{"formula": "gaseous IrF3⁺", "case": "doublet, cation of: iridium trifluoride", "xc": "B2GP-PLYP-D3(BJ)//ωB97X-D3(BJ)", "remark": "a ground state's spin is unsure", "electronic spin-state splitting E_quartet − E_doublet [eV]": 0.02}
{"formula": "gaseous WHF3⁻", "case": "doublet, anion of: trifluorohydridotungsten", "xc": "r²SCAN-D4//ωB97X-D3(BJ)", "remark": "a ground state's spin is unsure", "electronic spin-state splitting E_quartet − E_doublet [eV]": 0.06}
{"formula": "gaseous RuOBr2⁺", "case": "doublet, cation of: dibromooxoruthenium", "xc": "r²SCAN-D4//ωB97X-D3(BJ)", "electronic spin-state splitting E_quartet − E_doublet [eV]": 0.16}
{"formula": "gaseous MoOClI⁻", "case": "doublet, anion of: chloroiodooxomolybdenum", "xc": "B2GP-PLYP-D3(BJ)//ωB97X-D3(BJ)", "electronic spin-state splitting E_quartet − E_doublet [eV]": 0.30}
{"formula": "gaseous NiF(dmap)⁺", "case": "doublet, cation of: (1-dimethylamino-2-propoxo)fluoronickel", "xc": "B2GP-PLYP-D3(BJ)//ωB97X-D3(BJ)", "remark": "spin-contaminated", "electronic spin-state splitting E_quartet − E_doublet [eV]": 0.14}
{"formula": "gaseous Zr(NEtMe)2⁻", "case": "doublet, anion of: bis(ethylmethylamido)zirconium", "xc": "r²SCAN-D4//ωB97X-D3(BJ)", "electronic spin-state splitting E_quartet − E_doublet [eV]": 0.29}
{"formula": "gaseous Ti(NH2)2⁻", "case": "doublet, anion of: diamidotitanium", "xc": "PBE0-D3(BJ)//ωB97X-D3(BJ)", "electronic spin-state splitting E_quartet − E_doublet [eV]": 0.33}
{"formula": "gaseous PtOF2⁺", "case": "doublet, cation of: difluorooxoplatinum", "xc": "r²SCAN-D4//ωB97X-D3(BJ)", "electronic spin-state splitting E_quartet − E_doublet [eV]": 0.46}
{"formula": "gaseous TaOI⁻", "case": "doublet, anion of: iodooxotantalum", "xc": "r²SCAN-D4//ωB97X-D3(BJ)", "electronic spin-state splitting E_quartet − E_doublet [eV]": 0.15}
{"formula": "gaseous IrClBr3", "case": "name: tribromochloroiridium", "xc": "r²SCAN-D4//ωB97X-D3(BJ)", "remark": "a ground state's spin is unsure", "electronic spin-state splitting E_quartet − E_doublet [eV]": -0.16}
{"formula": "gaseous Mo(CO)3(PH3)⁺", "case": "doublet, cation of: tricarbonyl(phosphine)molybdenum", "xc": "ωB97M-V//ωB97X-D3(BJ)", "electronic spin-state splitting E_quartet − E_doublet [eV]": 0.23}
{"formula": "gaseous RuO2⁺", "case": "doublet, cation of: ruthenium dioxide", "xc": "r²SCAN-D4//ωB97X-D3(BJ)", "electronic spin-state splitting E_quartet − E_doublet [eV]": 0.34}